Relaxed structures from a DFT study of Be on Al's site at the Sb core of the 30° Shockley partial in AlSb (F-43m)

They can include metastable forms and reference structures, such as a clean host or a free molecule. Learned potentials proposed many of the starting structures, and made any amorphous part.

The defect in the dipole's cell (Al287BeSb288, charge -3), relaxed in r2SCAN:
576
Lattice="23.3494 -21.4254 1.0394 22.1577 21.4254 -0.9375 0 0 17.4789" pbc="T T T"
Sb 13.609 10.236 -0.395
Al 16.148 11.122 -0.259
Al 31.299 11.16 -0.326
Sb 18.726 6.676 -0.21
Sb 26.312 6.674 -0.177
Al 21.252 7.561 -0.174
Al 28.825 7.565 -0.236
Sb 21.23 10.237 -0.187
Sb 28.795 10.235 -0.238
Al 23.755 11.129 -0.181
Sb 16.179 13.807 -0.231
Al 18.718 14.695 -0.153
Al 26.285 14.702 -0.169
Al 18.781 3.998 -0.139
Al 26.382 4.001 -0.118
Sb 23.762 13.803 -0.139
Sb 18.782 17.372 -0.06
Sb 26.316 17.373 -0.081
Al 16.499 0.426 0.044
Al 21.322 18.28 -0.03
Al 14.128 -3.104 0.292
Al 29.265 -3.12 0.254
Sb 14.027 -0.429 0.256
Sb 31.911 -7.567 0.427
Sb 34.461 -3.91 0.419
Al 11.693 -6.84 0.487
Al 34.442 -6.617 0.527
Sb 11.712 -4.22 0.506
Sb 9.143 -7.615 0.652
Al 6.672 -3.128 0.802
Al 37.022 -3.064 0.912
Sb 6.76 -0.456 1.065
Al 4.299 0.461 1.084
Sb 44.859 -0.463 1.171
Al 42.374 0.451 1.234
Sb 4.622 3.128 1.345
Sb 37.187 -0.402 1.366
Al 7.213 3.955 1.459
Sb 7.252 6.652 1.527
Al 37.576 4.085 1.618
Sb 37.619 6.746 1.656
Al 9.804 7.523 1.714
Sb 35.068 3.263 1.811
Al 32.585 7.627 1.805
Sb 32.571 10.283 1.831
Al 12.342 11.162 1.764
Sb 12.449 2.882 1.854
Sb 14.901 6.645 1.87
Sb 30.093 6.682 1.941
Sb 17.424 10.233 1.937
Al 14.91 3.949 1.953
Al 30.154 4.007 2.006
Sb 22.529 6.675 2.017
Al 17.429 7.548 1.96
Al 25.048 7.565 2.008
Sb 25.019 10.237 1.999
Al 19.956 11.123 1.995
Al 27.538 11.133 1.956
Sb 19.974 13.802 2.035
Sb 27.538 13.801 1.995
Sb 10.59 -0.618 2.119
Sb 32.735 -0.451 2.122
Sb 20.08 3.114 2.064
Sb 27.65 3.108 2.071
Al 22.594 4 2.079
Al 22.504 14.698 2.054
Sb 22.552 17.373 2.147
Al 25.079 18.284 2.125
Sb 17.773 -0.451 2.244
Sb 25.298 -0.46 2.221
Be 12.815 0.412 2.228
Al 20.255 0.443 2.221
Al 27.806 0.435 2.183
Sb 20.394 -18.294 2.4
Al 22.92 -17.392 2.37
Sb 22.992 -14.714 2.448
Al 22.988 -6.688 2.448
Sb 22.926 -4.015 2.372
Al 17.875 -3.121 2.381
Al 25.445 -3.131 2.381
Al 17.973 -13.799 2.506
Al 25.526 -13.829 2.465
Sb 17.976 -11.13 2.53
Sb 25.548 -11.149 2.489
Al 28.085 -10.273 2.547
Al 20.494 -10.245 2.483
Sb 20.469 -7.573 2.461
Sb 28.072 -7.591 2.507
Al 15.431 -6.696 2.527
Sb 15.384 -4.032 2.465
Sb 30.561 -4.014 2.483
Al 33.086 -3.077 2.535
Al 30.605 -6.694 2.587
Al 10.442 -3.239 2.645
Al 35.049 0.723 2.62
Sb 33.167 -11.195 2.697
Al 12.95 -10.31 2.651
Sb 12.951 -7.668 2.661
Sb 35.713 -7.56 2.744
Al 7.894 -6.716 2.857
Sb 7.912 -4.059 2.94
Al 38.261 -6.704 2.983
Sb 38.319 -4.022 3.073
Al 40.882 -3.144 3.175
Sb 3.027 -0.46 3.232
Al 8.282 0.335 3.217
Al 0.554 0.458 3.297
Sb 41.136 -0.473 3.405
Al 38.643 0.402 3.507
Sb 8.534 3.02 3.626
Sb 38.797 3.104 3.753
Al 11.123 3.856 3.933
Sb 11.084 6.58 3.916
Al 36.367 7.623 3.864
Al 33.866 4.187 4.008
Sb 33.828 6.825 3.998
Al 13.606 7.537 4.026
Sb 13.611 10.24 3.972
Al 31.311 11.156 4.037
Al 28.831 7.576 4.13
Sb 28.8 10.245 4.129
Al 16.148 11.131 4.11
Sb 16.171 13.818 4.142
Sb 16.264 3.1 4.164
Sb 31.423 3.111 4.179
Al 18.778 3.996 4.228
Al 26.38 4 4.25
Sb 18.726 6.674 4.157
Sb 26.318 6.675 4.191
Al 21.251 7.561 4.194
Sb 21.232 10.237 4.18
Al 23.756 11.131 4.188
Sb 23.767 13.805 4.226
Al 18.712 14.698 4.223
Al 26.29 14.707 4.194
Sb 13.929 -0.421 4.316
Al 31.515 0.414 4.332
Sb 23.871 3.109 4.275
Sb 18.768 17.376 4.324
Sb 26.335 17.378 4.275
Al 21.308 18.282 4.348
Sb 21.526 -0.451 4.418
Sb 29.016 -0.461 4.413
Al 16.424 0.421 4.38
Al 24.027 0.436 4.398
Sb 24.162 -18.29 4.548
Al 21.649 -3.123 4.547
Al 19.142 -17.396 4.603
Al 26.713 -17.398 4.573
Al 21.734 -13.822 4.641
Sb 24.257 -7.581 4.644
Al 19.203 -6.681 4.647
Sb 19.143 -4.012 4.576
Sb 26.728 -4.026 4.591
Al 14.103 -3.073 4.615
Al 29.252 -3.124 4.633
Sb 19.212 -14.716 4.676
Sb 26.786 -14.717 4.652
Al 29.341 -13.861 4.74
Sb 29.365 -11.166 4.744
Sb 21.75 -11.144 4.668
Al 24.277 -10.258 4.67
Al 16.718 -10.24 4.726
Sb 16.693 -7.575 4.711
Al 26.787 -6.702 4.676
Sb 14.213 -11.15 4.829
Sb 31.915 -7.568 4.795
Al 11.677 -6.757 4.832
Sb 11.664 -4.117 4.828
Sb 34.478 -3.91 4.784
Al 31.904 -10.269 4.858
Al 34.448 -6.619 4.894
Sb 9.15 -7.612 5.015
Al 6.693 -3.11 5.157
Al 35.107 0.722 5.236
Al 37.061 -3.1 5.263
Sb 6.814 -0.44 5.352
Al 4.338 0.454 5.394
Sb 44.806 -0.46 5.574
Al 42.314 0.449 5.646
Sb 37.419 -0.471 5.719
Sb 4.636 3.122 5.702
Al 7.238 3.923 5.806
Sb 7.261 6.63 5.884
Al 37.602 4.088 5.958
Sb 37.628 6.748 6.027
Sb 35.112 3.24 6.136
Al 9.809 7.509 6.068
Al 12.342 11.161 6.132
Sb 10.294 -0.61 6.181
Sb 12.436 3.032 6.21
Sb 14.908 6.665 6.238
Al 32.58 7.646 6.21
Sb 32.568 10.301 6.217
Al 14.947 3.974 6.317
Al 30.145 4.016 6.344
Sb 30.089 6.692 6.31
Al 17.437 7.558 6.327
Sb 17.429 10.24 6.304
Al 27.537 11.134 6.324
Sb 20.075 3.115 6.433
Sb 27.642 3.111 6.441
Al 22.592 3.998 6.45
Sb 22.529 6.674 6.386
Al 25.048 7.564 6.375
Sb 25.019 10.237 6.367
Al 19.962 11.126 6.363
Sb 19.983 13.803 6.4
Sb 27.536 13.802 6.362
Al 22.512 14.7 6.42
Sb 32.954 -0.391 6.475
Sb 22.568 17.375 6.508
Al 25.097 18.287 6.481
Sb 25.267 -0.462 6.612
Sb 17.728 -0.447 6.584
Al 12.701 0.355 6.554
Al 20.226 0.442 6.577
Al 27.764 0.437 6.584
Al 22.91 -17.393 6.743
Sb 22.92 -4.015 6.749
Al 17.858 -3.115 6.747
Sb 20.38 -18.295 6.775
Sb 22.989 -14.714 6.819
Al 25.523 -13.825 6.836
Sb 20.465 -7.571 6.838
Al 22.985 -6.688 6.823
Sb 15.357 -4.001 6.809
Sb 30.587 -3.993 6.847
Al 25.438 -3.132 6.756
Al 17.979 -13.794 6.875
Sb 17.977 -11.125 6.905
Sb 25.55 -11.144 6.858
Al 28.089 -10.266 6.913
Al 20.494 -10.242 6.858
Sb 28.083 -7.581 6.875
Al 15.416 -6.67 6.888
Al 33.118 -3.043 6.892
Al 12.939 -10.268 7.02
Sb 12.926 -7.616 7.015
Al 30.618 -6.679 6.953
Al 10.4 -3.119 6.986
Sb 33.169 -11.206 7.062
Sb 35.709 -7.562 7.116
Al 7.89 -6.709 7.217
Sb 7.908 -4.056 7.302
Al 38.255 -6.701 7.364
Sb 38.302 -4.017 7.471
Al 40.863 -3.135 7.559
Sb 3.076 -0.456 7.567
Al 8.268 0.336 7.598
Al 0.599 0.456 7.645
Sb 41.047 -0.456 7.829
Al 38.545 0.476 7.967
Sb 8.518 3.023 8.009
Sb 38.782 3.151 8.138
Al 36.363 7.627 8.231
Al 11.089 3.88 8.33
Sb 11.08 6.597 8.293
Sb 13.613 10.242 8.342
Al 33.864 4.067 8.35
Sb 33.852 6.738 8.356
Al 13.607 7.541 8.397
Al 31.301 11.18 8.408
Sb 16.262 3.108 8.541
Sb 31.388 3.139 8.536
Sb 18.726 6.678 8.528
Al 28.826 7.573 8.503
Sb 28.798 10.245 8.499
Al 16.152 11.127 8.479
Sb 16.182 13.811 8.509
Al 31.6 0.475 8.618
Sb 23.868 3.108 8.648
Al 18.78 3.999 8.599
Al 26.38 4.003 8.622
Sb 26.312 6.677 8.563
Al 21.252 7.562 8.565
Sb 21.232 10.239 8.551
Al 23.757 11.131 8.557
Sb 23.767 13.806 8.597
Al 18.722 14.697 8.588
Al 26.289 14.709 8.561
Sb 26.331 17.38 8.646
Sb 29.093 -0.451 8.747
Sb 18.789 17.374 8.682
Al 21.331 18.281 8.712
Sb 13.966 -0.455 8.819
Sb 21.48 -0.451 8.792
Al 16.45 0.434 8.756
Al 23.989 0.434 8.778
Sb 24.174 -18.291 8.909
Al 26.723 -17.398 8.927
Sb 19.122 -4.007 8.947
Al 21.633 -3.122 8.919
Al 19.144 -17.39 8.981
Sb 19.213 -14.711 9.048
Sb 26.791 -14.718 9.015
Al 21.736 -13.821 9.013
Sb 21.755 -11.143 9.037
Al 24.281 -10.256 9.04
Sb 24.265 -7.579 9.013
Al 19.188 -6.678 9.018
Al 26.794 -6.696 9.043
Sb 26.739 -4.019 8.957
Al 14.092 -3.12 8.999
Al 29.266 -3.12 8.995
Al 29.346 -13.862 9.091
Sb 29.367 -11.168 9.106
Al 16.705 -10.232 9.095
Sb 16.672 -7.562 9.077
Sb 14.193 -11.132 9.199
Al 31.906 -10.273 9.221
Sb 31.912 -7.571 9.164
Al 11.659 -6.707 9.196
Sb 11.618 -4.062 9.18
Sb 34.461 -3.912 9.158
Al 34.443 -6.619 9.266
Sb 9.142 -7.593 9.38
Al 6.692 -3.12 9.522
Al 37.023 -3.066 9.653
Sb 6.797 -0.445 9.725
Al 4.327 0.458 9.765
Sb 44.875 -0.463 9.93
Al 42.386 0.448 9.986
Sb 37.188 -0.404 10.11
Sb 4.629 3.127 10.069
Al 7.219 3.96 10.161
Sb 7.253 6.657 10.251
Al 37.578 4.085 10.358
Sb 37.621 6.746 10.396
Al 9.804 7.523 10.444
Al 32.586 7.641 10.543
Al 12.344 11.162 10.503
Sb 12.432 3.045 10.589
Sb 35.069 3.264 10.55
Sb 14.907 6.67 10.611
Sb 32.567 10.3 10.568
Sb 10.279 -0.586 10.667
Al 14.946 3.982 10.696
Al 30.155 4.013 10.744
Sb 30.095 6.69 10.679
Al 17.438 7.56 10.7
Al 25.044 7.563 10.748
Sb 17.429 10.242 10.677
Sb 25.017 10.236 10.738
Al 19.962 11.129 10.734
Al 27.535 11.133 10.694
Sb 27.532 13.801 10.731
Sb 20.068 3.112 10.806
Sb 27.651 3.111 10.81
Al 22.587 3.996 10.82
Sb 22.525 6.672 10.757
Sb 19.983 13.808 10.774
Al 22.514 14.704 10.792
Sb 32.738 -0.452 10.86
Al 27.804 0.437 10.921
Sb 22.573 17.38 10.886
Al 25.106 18.289 10.858
Sb 25.295 -0.459 10.958
Sb 17.687 -0.444 10.992
Al 12.663 0.381 11.012
Al 20.197 0.439 10.965
Sb 20.399 -18.296 11.14
Al 22.925 -17.395 11.108
Sb 22.924 -4.014 11.111
Al 17.844 -3.114 11.125
Al 25.444 -3.131 11.12
Sb 22.997 -14.717 11.187
Al 17.974 -13.795 11.245
Al 25.53 -13.83 11.203
Sb 25.551 -11.151 11.228
Al 20.494 -10.244 11.223
Sb 20.467 -7.572 11.199
Sb 28.075 -7.592 11.243
Al 22.987 -6.687 11.188
Sb 15.34 -4.004 11.205
Sb 30.563 -4.016 11.221
Sb 17.975 -11.124 11.267
Al 28.088 -10.274 11.278
Al 15.404 -6.671 11.27
Al 30.607 -6.697 11.324
Al 33.088 -3.078 11.273
Sb 33.169 -11.195 11.434
Al 12.925 -10.23 11.392
Sb 12.893 -7.562 11.399
Al 10.382 -3.1 11.376
Al 35.05 0.724 11.358
Sb 35.715 -7.561 11.484
Al 7.886 -6.717 11.589
Al 38.264 -6.703 11.723
Sb 7.905 -4.067 11.668
Sb 38.322 -4.022 11.814
Al 40.887 -3.145 11.916
Al 8.213 0.407 11.919
Sb 3.111 -0.453 11.971
Al 0.614 0.45 12.043
Sb 41.141 -0.474 12.151
Al 38.647 0.4 12.249
Sb 8.491 3.071 12.369
Sb 38.801 3.101 12.491
Al 36.363 7.637 12.591
Al 11.073 3.886 12.706
Al 33.866 4.191 12.744
Sb 11.075 6.601 12.668
Sb 33.827 6.83 12.734
Sb 13.611 10.242 12.715
Al 13.605 7.539 12.773
Al 31.311 11.161 12.778
Sb 16.249 3.103 12.92
Sb 31.424 3.113 12.916
Sb 18.72 6.671 12.9
Sb 26.318 6.675 12.93
Al 21.248 7.558 12.936
Al 28.831 7.579 12.869
Sb 21.231 10.236 12.921
Sb 28.799 10.249 12.868
Al 16.149 11.132 12.851
Al 23.756 11.13 12.927
Sb 16.174 13.819 12.883
Al 26.294 14.706 12.935
Sb 23.87 3.108 13.014
Al 18.775 3.992 12.975
Al 26.38 4 12.988
Sb 23.77 13.806 12.967
Al 18.716 14.7 12.962
Sb 26.343 17.381 13.023
Sb 21.51 -0.452 13.144
Sb 29.019 -0.461 13.148
Al 24.017 0.435 13.13
Al 31.517 0.415 13.068
Sb 18.777 17.377 13.063
Al 21.319 18.283 13.085
Al 16.389 0.431 13.175
Sb 24.175 -18.293 13.285
Al 19.146 -17.398 13.341
Al 26.724 -17.402 13.301
Sb 19.133 -4.011 13.306
Sb 26.73 -4.028 13.326
Al 21.643 -3.123 13.282
Sb 13.875 -0.46 13.292
Sb 19.216 -14.717 13.412
Sb 26.792 -14.72 13.39
Al 21.738 -13.825 13.379
Sb 21.754 -11.147 13.404
Al 24.28 -10.26 13.408
Sb 16.683 -7.565 13.442
Sb 24.26 -7.583 13.381
Al 19.197 -6.681 13.381
Al 26.79 -6.704 13.413
Al 14.081 -3.122 13.405
Al 29.253 -3.125 13.37
Al 29.341 -13.849 13.464
Sb 29.365 -11.158 13.478
Sb 14.204 -11.131 13.544
Al 16.714 -10.232 13.46
Sb 31.917 -7.568 13.535
Sb 34.479 -3.91 13.523
Al 31.907 -10.269 13.597
Al 11.63 -6.658 13.603
Al 34.449 -6.619 13.633
Sb 11.573 -3.982 13.61
Sb 9.136 -7.604 13.755
Al 6.715 -3.145 13.898
Al 37.061 -3.1 14.001
Al 35.104 0.724 13.973
Sb 6.918 -0.47 14.098
Al 4.421 0.449 14.158
Sb 44.834 -0.459 14.309
Al 42.334 0.448 14.383
Sb 4.641 3.127 14.444
Sb 37.415 -0.471 14.457
Al 7.213 3.991 14.539
Sb 7.252 6.678 14.625
Al 37.602 4.088 14.69
Sb 37.628 6.748 14.749
Al 9.808 7.522 14.826
Sb 35.111 3.241 14.872
Al 32.58 7.643 14.948
Al 12.343 11.164 14.875
Sb 12.39 3.026 14.978
Sb 14.894 6.649 14.986
Sb 30.088 6.69 15.048
Sb 17.424 10.232 15.045
Sb 32.567 10.298 14.956
Al 14.929 3.955 15.078
Al 30.145 4.015 15.082
Sb 22.527 6.671 15.126
Al 17.428 7.548 15.071
Al 25.046 7.56 15.115
Sb 25.015 10.232 15.108
Al 19.958 11.121 15.103
Al 27.534 11.124 15.066
Sb 19.982 13.8 15.141
Sb 27.525 13.791 15.109
Sb 32.953 -0.391 15.214
Sb 20.077 3.112 15.175
Sb 27.643 3.11 15.179
Al 22.594 3.996 15.189
Al 22.513 14.699 15.161
Al 25.101 18.288 15.228
Sb 17.741 -0.455 15.335
Sb 25.27 -0.464 15.339
Al 20.237 0.44 15.316
Al 27.767 0.436 15.317
Sb 22.571 17.375 15.25
Sb 20.387 -18.295 15.513
Al 22.919 -17.396 15.48
Sb 22.922 -4.018 15.48
Al 17.864 -3.123 15.486
Al 25.441 -3.135 15.49
Sb 22.993 -14.717 15.558
Al 17.98 -13.796 15.608
Al 25.528 -13.827 15.574
Sb 17.978 -11.128 15.634
Sb 25.552 -11.146 15.598
Al 20.496 -10.245 15.591
Sb 20.468 -7.574 15.567
Sb 28.083 -7.583 15.614
Al 15.42 -6.684 15.637
Al 22.987 -6.69 15.557
Sb 15.365 -4.017 15.576
Sb 30.587 -3.993 15.585
Al 33.117 -3.042 15.63
Al 12.672 0.393 15.566
Al 12.937 -10.274 15.741
Al 28.09 -10.268 15.653
Sb 12.924 -7.62 15.728
Al 30.618 -6.679 15.692
Sb 33.17 -11.197 15.808
Sb 35.71 -7.559 15.857
Al 10.393 -3.245 15.929
Al 7.881 -6.743 15.969
Al 38.256 -6.7 16.104
Sb 7.878 -4.091 16.07
Sb 38.302 -4.016 16.21
Al 40.863 -3.133 16.294
Sb 3.117 -0.454 16.317
Al 8.016 0.448 16.391
Al 0.626 0.453 16.384
Sb 10.396 -0.659 16.619
Sb 41.045 -0.454 16.557
Al 38.543 0.48 16.7
Sb 8.481 3.091 16.741
Sb 38.781 3.155 16.873
Sb 11.071 6.582 17.046
Al 36.367 7.61 16.957
Al 11.1 3.859 17.144
Al 33.863 4.063 17.088
Sb 33.852 6.732 17.093
Al 13.597 7.533 17.148
Sb 16.267 3.099 17.289
Sb 31.387 3.136 17.275
Al 31.598 0.473 17.357
Sb 23.873 3.107 17.386
Sb 21.507 -0.454 17.52
Sb 29.091 -0.452 17.485
Al 24.007 0.433 17.51
Sb 24.176 -18.292 17.653
Al 19.144 -17.39 17.716
Al 26.724 -17.401 17.674
Al 21.735 -13.821 17.749
Sb 19.138 -4.016 17.678
Sb 26.738 -4.02 17.694
Al 21.645 -3.125 17.653
Sb 19.212 -14.711 17.784
Sb 26.791 -14.72 17.758
Al 29.341 -13.856 17.848
Sb 21.754 -11.143 17.774
Al 24.281 -10.256 17.778
Al 16.712 -10.25 17.829
Sb 16.688 -7.583 17.812
Sb 24.264 -7.579 17.75
Al 19.198 -6.686 17.751
Al 26.794 -6.698 17.782
Sb 14.201 -11.154 17.914
Sb 29.364 -11.163 17.854
Al 31.903 -10.267 17.966
